DFT results

the aqueous oxidation of the Ge-Si bond of Ge(SiH3)(OH)2-SiH3 (a cluster model of SiGe) by HO2⁻, 6 further explicit waters, etchant at 1 mol/L, multistep oxidation by PBE0-D3(BJ)/SMD//B3LYP-D4 (remark: this method missed its lab check) -> Gibbs energy of the reactant complex relative to the separated reactants (25 °C) 4.8 kJ/mol, Gibbs energy of the first transition state relative to the separated reactants (Si-O forms, 25 °C) 20.3 kJ/mol, Gibbs energy of the intermediate relative to the separated reactants (with the bond whole, 25 °C) 9.8 kJ/mol, Gibbs energy of the second transition state relative to the separated reactants (Ge-O forms, Ge-Si breaks, O-O breaks and H transfer, 25 °C) 20.9 kJ/mol, Gibbs energy of the product complex relative to the separated reactants (25 °C) -438.9 kJ/mol
wurtzite-type CoO(0001) surface with a bridging OH coverage of 5.7 nm⁻² (model of the native oxide of Co), reaction C6H6N* + H2O → aniline + OH* at a full inhibitor layer of aniline (bound by aniline + OH* → C6H6N* + H2O; 3.6 per nm²), 1.40 nm² surface unit cell by r2SCAN+rVV10 -> zero-point correction to the transition-state energy (relative to the separated reactants) 0.03 eV